Computed values

Within LDA, a (010) slab of AgGaTe2 (P2_1/c) (slab thickness = 4.1 Å) is found to have an EA of 3.79 eV.